Q: What does one-shot HSE06 on r2SCAN+rVV10 orbitals and geometries give for a free-standing Hf0.5Zr0.5O2 slab (parent phase: tetragonal P42/nmc, orientation: (112), cation layers: 8) (Miller indices referred to a 3.6 × 3.6 × 5.2 Å cell, alternating Hf and Zr planes, 3 O adsorbed as peroxide per 37 Å² cell on each surface) (remark: not checked against measurements; it may have no barrier to the lower form; only metastable; the k-mesh can miss a band edge)?
A: The electron affinity (EA) from the bulk conduction band minimum, higher-vacuum-level face is 3.53 eV and the bulk-based EA of the surface with the lower E_vac is 3.28 eV.